{"compound": "clean Si(111)-2×2 with adatoms", "system": "reaction NH3(g) → NH2* + H* (dissociative adsorption; NH2 goes to the Si adatom and H to the Si rest atom) at an adatom and the nearest rest atom (bare Si and bare Si), 1.54 nm² cell", "method": "r2SCAN+rVV10", "remark": "not checked against measurements; the surface has already gained unpaired spins", "reactant adsorption energy (negative if bound) [eV]": -0.98}